(0001)-oriented β-Si3N4 surface exposing 6.0 Si-H sites/nm² and 6.0 NH sites/nm², reaction Si-H* + Hf(NMe2)4 → Si-NMe2* + HfH(NMe2)3 (Hf(NMe2)4 = tetrakis(dimethylamido)hafnium), surface cell area 1.50 nm², p = 10 Pa; transition-state theory on ωB97M-V//r²SCAN+rVV10 (remark: r2SCAN+rVV10 missed its lab check on sticking probabilities; with estimated vibrations); log10 of the rate constant of the reaction from the adsorbed state in s⁻¹ (250 °C): -2.9
a-HfO2 with an OH site density of 6.7 sites/nm², tetrakis(dimethylamido)hafnium adsorbed on a full inhibitor layer of butanoic acid (bound by nPrCOOH + OH* → C4H7O2* + H2O; 5.0 per nm²), surface cell area 1.19 nm², p = 10 Pa; transition-state theory on rev-vdW-DF2//r²SCAN+rVV10 (remark: not checked against measurements; one patch of a glass that a learned potential made; with estimated vibrations); log10 of the equilibrium fractional coverage by the intact molecule, ignoring reactions (250 °C): -10.1
disordered RuO2 on Ru(0001) with an OH density of 3.8 nm⁻² (ruthenium native-oxide model), HfCl4 adsorbed on a full inhibitor layer of butanethiol (bound by BuSH + OH* → C4H9S* + H2O; 3.8 per nm²), A = 1.57 nm² per cell; r²SCAN+rVV10 (remark: one patch of a glass that a learned potential made); shortest distance from the molecule's Cl to the surface's Ru: 2.37 Å; shortest distance from the molecule's Hf to the surface's O: 2.11 Å; height of the precursor's Hf above the undisturbed layer's top heavy atom: -4.4 Å; net Bader charge of the adsorbed molecule: 0.11 e
Si0.5Ge0.5(100), with OH on each dimer's Si and H on its Ge, on alternate sides of the row, reaction O-[C3H9Si]* + Hf(NMe2)4 → O-Hf(NMe2)3* + [C3H9Si]NMe2 (Hf(NMe2)4 = tetrakis(dimethylamido)hafnium) at a full inhibitor layer of (dimethylamino)trimethylsilane (bound by SiMe3(NMe2) + H* → SiC3H9* + C2H7N; 3.3 per nm²), 1.22 nm² cell, gas at 10 Pa; transition-state theory on ωB97M-V//r²SCAN+rVV10 (remark: not checked against measurements; from a constrained structure, not a true saddle; one random arrangement of the alloy; the final products' energy is unknown; with estimated vibrations); log10 of the net rate per site in s⁻¹, ignoring competing reactions (150 °C): -35.3; log10 of the net rate per site in s⁻¹, ignoring competing reactions (250 °C): -29.8; log10 of the net rate per site in s⁻¹, ignoring competing reactions (350 °C): -26.0
a-Al2O3 with an OH site density of 7.2 sites/nm², trimethylindium adsorbed on a full inhibitor layer of aniline (bound by aniline + OH* → C6H6N* + H2O; 4.5 per nm²), surface cell area 1.11 nm², p = 10 Pa; transition-state theory on HSE06-D3(BJ)//r²SCAN+rVV10 (remark: not checked against measurements; one patch of a glass that a learned potential made; the slab has a lower form; with estimated vibrations); log10 of the equilibrium fractional coverage by the intact molecule, ignoring reactions (250 °C): -8.0
clean (100) surface of TiN, MoCl5 adsorbed on a full inhibitor layer of 1-octanethiol (bound by OctSH → C8H17S* + ½ H2; 5.6 per nm²), less one molecule per cell,, A = 1.78 nm² per cell; transition-state theory on r²SCAN+rVV10 (remark: not checked against measurements; the adsorbed precursor is ionized, so this holds only at about one per cell; the reference layer relaxed to a lower form; with estimated vibrations); Arrhenius activation energy of molecular desorption (400 °C): 0.85 eV; log10 of the prefactor of molecular desorption in s⁻¹ (400 °C): 16.8; log10 of the rate constant of molecular desorption in s⁻¹ (250 °C): 8.6; log10 of the rate constant of molecular desorption in s⁻¹ (400 °C): 10.5; log10 of the rate constant of molecular desorption in s⁻¹ (550 °C): 11.6
bare tungsten(110), dimethylbis(methylcyclopentadienyl)hafnium adsorbed on a full inhibitor layer of acetylacetone (enol) (bound by Hacac → C5H7O2* + ½ H2; 2.7 per nm²), less one molecule per cell,, A = 1.48 nm² per cell; transition-state theory on optB88-vdW//r²SCAN+rVV10 (remark: not checked against measurements; with estimated vibrations); Arrhenius activation energy of molecular desorption (250 °C): 1.52 eV; log10 of the rate constant of molecular desorption in s⁻¹ (150 °C): 2.0; log10 of the rate constant of molecular desorption in s⁻¹ (250 °C): 5.5; log10 of the rate constant of molecular desorption in s⁻¹ (350 °C): 7.8
bare copper(111), reaction Hf(OiPr)4 → Hf(OiPr)3* + OiPr* (Hf(OiPr)4 = tetraisopropoxohafnium) at a full inhibitor layer of acetic acid (bound by AcOH → C2H3O2* + ½ H2; 6.7 per nm²), less one molecule per cell,, A = 1.48 nm² per cell; r²SCAN+rVV10 (remark: the inhibitors move aside, over an unknown barrier); Bader charge of the reacting Cu atom at the transition state: 0.25 e; Bader charge of the reacting Hf atom at the transition state: 2.71 e; Bader charge of the reacting O atom at the transition state: -1.15 e
AlN(0001), with NH2 on three in four of the top Al atoms and NH3 on the rest, carrying the product of Mo(cht)(CO)3 → Mo(cht)(CO)2* + CO, reaction Mo(cht)(CO)2* + H2 → Mo(cht)(CO)(H2)* + CO, 1.00 nm² cell; optB88-vdW//r²SCAN+rVV10 (remark: not checked against measurements; the ligand could probably leave far faster unaided; the polar slab has an unscreened field); activation barrier (from the adsorbed state): 1.95 eV; transition-state energy (relative to the separated reactants): 1.83 eV
bare W-terminated (0001) WC, reaction HfCl4 → HfCl3* + Cl* at a full inhibitor layer of aniline (bound by aniline → C6H6N* + ½ H2; 3.4 per nm²), A = 0.88 nm² per cell; r²SCAN+rVV10 (remark: the inhibitors move aside, over an unknown barrier; the layer has a lower form); Bader charge of the reacting Hf atom at the transition state: 2.35 e; Bader charge of the reacting Cl atom at the transition state: -0.66 e
clean (100) surface of TiC, reaction Ru(tmm)(CO)3 → C7H5O3Ru* + H* (by C-H scission; Ru(tmm)(CO)3 = tricarbonyl(trimethylenemethane)ruthenium), A = 1.21 nm² per cell; r²SCAN+rVV10 (remark: this method missed its lab check on barriers; a lower, reacted state exists); activation barrier (from the adsorbed state): 1.66 eV
amorphous Ta2O5 with 4.7 OH·nm⁻² following the surface reaction O-H* + Ru(cymene)(chd) → O-Ru(cymene)(chd·H)*, reaction Ru(cymene)(chd·H)* + H2 → RuH(cymene)(chd·H)* + H* (with that H on an atom that held the fragment), surface cell area 1.27 nm², p = 10 Pa; transition-state theory on rev-vdW-DF2//r²SCAN+rVV10 (remark: not checked against measurements; a by-product's leaving isn't counted; a lower path may exist; a product has no bond to the surface, and might desorb; one patch of a glass that a learned potential made; other bonds change too; the product can fall back, so it assumes a further step that takes 1 s; the slab has a lower form; with estimated vibrations); log10 of the net rate per site in s⁻¹, ignoring competing reactions (150 °C): -8.0; log10 of the net rate per site in s⁻¹, ignoring competing reactions (250 °C): -6.9; log10 of the net rate per site in s⁻¹, ignoring competing reactions (350 °C): -7.5; log10 of the net rate per site in s⁻¹, ignoring competing reactions (450 °C): -7.9
a-SiO2 with an OH site density of 4.1 sites/nm², reaction O-H* + HfCl4 → O-HfCl3* + HCl at a full inhibitor layer of (tert-butyl)(dimethylamino)dimethylsilane (bound by SiMe2(tBu)(NMe2) + H* → SiC6H15* + C2H7N; 2.1 per nm²), surface cell area 1.45 nm², p = 10 Pa; transition-state theory on HSE06-D3(BJ)//r²SCAN+rVV10 (remark: not checked against measurements; one patch of a glass that a learned potential made; the slab has a lower form; with estimated vibrations); Arrhenius activation energy of the reaction from the adsorbed state (250 °C): 0.84 eV; log10 of the rate constant of the reaction from the adsorbed state in s⁻¹ (250 °C): 5.0; log10 of the reverse rate constant in s⁻¹ (250 °C): 11.2; log10 of the reaction probability per collision (250 °C): -4.6
bare Co(0001), HfCl4 adsorbed on a full inhibitor layer of butylphosphonic acid (bound by BuPO3H2 → PC4H10O3* + ½ H2; 5.4 per nm²), less one molecule per cell,, 1.47 nm² cell, gas at 10 Pa; transition-state theory on optB88-vdW//r²SCAN+rVV10 (remark: not checked against measurements; with estimated vibrations); log10 of the equilibrium fractional coverage by the intact molecule, ignoring reactions (250 °C): -6.4
GaN(0001) with 0.75 ML OH + 0.25 ML H2O on the surface Ga atoms, reaction O-H* + MoF6 → O-MoF5* + HF, A = 1.05 nm² per cell; rev-vdW-DF2//r²SCAN+rVV10 (remark: r2SCAN+rVV10 missed its lab check on barriers; a higher saddle may lie on the way; the polar slab has an unscreened field; the slab has a lower form); transition-state energy (relative to the separated reactants): -0.80 eV
bare Ru(0001), reaction Ru(acac)3 → C15H20O6Ru* + H* (by C-H scission; Ru(acac)3 = tris(acetylacetonato)ruthenium) at a full inhibitor layer of bis(dimethylamino)dimethylsilane (bound by SiMe2(NMe2)2 → SiC6H17N2* + ½ H2; 1.9 per nm²), 1.57 nm² cell; optB88-vdW//r²SCAN+rVV10 (remark: not checked against measurements); transition-state energy (relative to the separated reactants): -0.46 eV; activation barrier (from the adsorbed state): 0.97 eV; shift of the transition-state energy by the inhibitor (inhibited less uninhibited surface, each at its best site): 2.26 eV; reaction energy (from the separated reactants to the adsorbed products): -1.14 eV
a-TiO2 (4.1 OH/nm²) after the reaction O-H* + Mo(NtBu)2(NMe2)2 → O-Mo(NtBu)2(NMe2)* + HNMe2, H2 adsorbed, A = 1.46 nm² per cell; ωB97M-V//r²SCAN+rVV10 (remark: not checked against measurements; one patch of a glass that a learned potential made; the precursor's own reaction is doubtful); molecular adsorption energy (negative if bound): -0.22 eV
model native oxide of Mo: a-MoO3, 4.1 OH nm⁻², reaction O-H* + RuCp2 → O-Ru(C5H5)* + CpH (RuCp2 = bis(cyclopentadienyl)ruthenium), surface cell area 1.46 nm², p = 10 Pa; transition-state theory on rev-vdW-DF2//r²SCAN+rVV10 (remark: this method missed its lab check on sticking probabilities; a structure isn't fully relaxed; an electron probably moves on adsorption; an upper limit; from a constrained structure, not a true saddle; its electronic state is in doubt; one patch of a glass that a learned potential made; the adsorbed molecule is an ion; with estimated vibrations); log10 of the rate constant of the reaction from the adsorbed state in s⁻¹ (250 °C): -7.4
bare molybdenum(110), reaction Si(OH)(OtBu)3 → Si(OH)(OtBu)2* + OtBu* (Si(OH)(OtBu)3 = tris(tert-butoxy)(hydroxy)silane) at a full inhibitor layer of aniline (bound by aniline → C6H6N* + ½ H2; 2.6 per nm²), less one molecule per cell,, surface cell area 1.54 nm², p = 10 Pa; transition-state theory on r²SCAN+rVV10 (remark: not checked against measurements; with estimated vibrations); log10 of the prefactor of the reaction from the adsorbed state in s⁻¹ (250 °C): 11.8; log10 of the rate constant of the reaction from the adsorbed state in s⁻¹ (250 °C): -11.5
bare TaN(100) (cubic, distorted), inhibitor layer of trimethoxy(propyl)silane (bound by Si(nPr)(OMe)3 → SiC6H15O3* + ½ H2), grafting density 0.6 molecules/nm², 1.54 nm² simulation cell; r²SCAN+rVV10 (remark: its electronic state is in doubt); work function: 2.75 eV
bare Co(0001) versus amorphous SiO2 with 4.1 OH per nm², initial uptake of (2,4-dimethylpentadienyl)(ethylcyclopentadienyl)ruthenium with no inhibitor, precursor at 10 Pa; transition-state theory on rev-vdW-DF2//r²SCAN+rVV10 (no better than guessing on published processes) (remark: this method missed its lab check on sticking probabilities; first steps on ideal surfaces, not a film's selectivity; one patch of a glass that a learned potential made; the limits are for a further step that takes 1 s or no time; the slab has a lower form; this approach missed its lab check on selectivity; uptake on SiO2 is rough); lower limit of log10 of the uptake rate on Co(0001) over that on SiO2 (150 °C): -0.1; upper limit of log10 of the uptake rate on Co(0001) over that on SiO2 (150 °C): 9.3